## gaseous B(CH2tBu)Cl2, name: dichloro(neopentyl)borane
ωB97X-D3(BJ) results
zero-point vibrational energy (ZPVE): 4.299 eV

## a free-standing (001) film of 6 cation layers cut from θ (C2/m) Al2O3, indexed on a 11.8 × 2.9 × 5.6 Å cell, 2×1 cell, with 2 HF taken up on each face per 34 Å² cell
LDA on r²SCAN+rVV10 geometries results
remark: not checked against measurements
specific surface energy (mean of both faces, relative to the crystal and free HF at 0 K): -0.9 J/m^2
energy with respect to the bulk α phase (corundum, R-3c) and gas-phase HF at 0 K: -23.8 meV per cation
energy of the crystal that it was cut from relative to the bulk α (corundum, R-3c) phase: 127.8 meV per cation
binding energy per adsorbed HF relative to the pristine film (negative for favorable binding): -3.726 eV

## amorphous InGaZnO4 of low density (5.24 g/cm³), In atom (bonded to 4 O at 2.04 to 2.09 Å), defect-free, quenched sample 3
r²SCAN with semicore states results
remark: such values missed their lab check, which had only other elements; a learned potential made the glass
C_Q(¹¹⁵In): 243 MHz

## CHCO* → CHC* + O* on Rh(211)
harmonic transition-state theory on optB88-vdW//rev-vdW-DF2 results
remark: the same calculation in rev-vdW-DF2 missed its lab check on barriers
base-10 logarithm of the forward reaction rate constant in s⁻¹ at 200 °C: -2.0
base-10 logarithm of the forward reaction rate constant in s⁻¹ at 300 °C: 0.7
base-10 logarithm of the forward reaction rate constant in s⁻¹ at 400 °C: 2.5
300 °C reverse rate constant per site at unit coverages, log10(k/s⁻¹): -2.5

## SiH4 on unpassivated, bare Ir(111), coverage 0.98 per nm², reacted: split into SiH (on Ir) and 3 × H (on Ir), 3 Si-H bonds opened
RPBE results
shortest Si-Ir bond length between adsorbate and surface: 2.31 Å

## amorphous Ga-Zn oxide (Ga:Zn = 2:1), O atom (bonded to 2 Ga and 1 Zn; 2.96 Å from the defect) at an O vacancy (charge +2; the missing O was bonded to 2 Ga and 1 Zn; nearest metals Zn at 2.6 Å, Ga at 2.9 Å, Ga at 3.0 Å, Ga at 3.1 Å and Ga at 3.2 Å)
r²SCAN results
remark: such values missed their lab check; a learned potential made the glass
C_Q(¹⁷O): 5.58 MHz
quadrupolar asymmetry parameter ηQ: 0.33

## C2H2* → CHC* + H* on Mo(111)
optB88-vdW//rev-vdW-DF2 results
remark: not checked against measurements
reaction energy relative to isolated adsorbed species, without coadsorbate interactions: -0.33 eV

## a Si dangling bond (backed by two N and one O) near the interface of Si4O5N2 on Si(001), 1.9 Å into the amorphous Si4O5N2 from interface 1, total charge 0, reaction: Si• + H2O → Si-OH + H
r²SCAN results
remark: one path at one site in one model; an end point may not be fully relaxed; not checked against measurements
formation energy of the final state from the neutral dangling bond and gas-phase H2O: -0.46 eV

## otherwise H-covered Si(001)-2×1, reaction SiHCl3(g) → SiHCl2* + Cl* (dissociative adsorption; SiHCl2 goes to the Ge atom and Cl to the Si atom) at the two atoms of one dimer (bare Si and bare Ge), 2.36 nm² cell
transition-state theory on HSE06-D3(BJ)//r²SCAN+rVV10 results
remark: r2SCAN+rVV10 missed its lab check on barriers
log10 of the reaction rate per free site in s⁻¹ from the gas at 1 Torr and 400 °C: 2.9
log10 of the reaction rate per free site in s⁻¹ from the gas at 1 Torr and 600 °C: 2.5
log10 of the reaction rate per free site in s⁻¹ from the gas at 1 Torr and 800 °C: 2.3
log10 of the reaction rate per free site in s⁻¹ from the gas at 1 Torr and 1000 °C: 2.2
log10 of the surface reaction rate constant in s⁻¹, starting from the adsorbed state, at 400 °C: 10.1
log10 of the surface reaction rate constant in s⁻¹, starting from the adsorbed state, at 600 °C: 10.5

## gaseous Co(allyl)(CO), name: (allyl)(carbonyl)cobalt
CCSD(T)//ωB97X-D3(BJ) results
remark: not checked against measurements
vertical ionization energy: 7.08 eV
adiabatic ionisation potential (AIP): 6.85 eV

## amorphous HfO2 with 6.7×10¹⁴ F atoms/cm², reaction Hf(NMe2)3* + F* + HNMe2(g) → Hf(NMe2)4* + HF(g) at a top Hf atom (originally bonded to 5 F and 1 O), in-plane supercell area: 1.19 nm2
HSE06-D3(BJ)//r²SCAN+rVV10 results
remark: not checked against measurements; a state may be metastable; one patch of a glass that a learned potential made; the surface is metastable, as it has a lower form
reaction energy of the ligand's uptake: 2.24 eV

## one Cd atom on free-standing pristine monolayer 1T-ZrS2
rev-vdW-DF2 on r²SCAN+rVV10 geometries results
remark: the same calculation in r2SCAN+rVV10 missed its lab check; may not be converged
−ΔE_ads at the most stable site, relative to the free atom: 0.18 eV
saddle-point energy for permeation relative to the free atom: 3.71 eV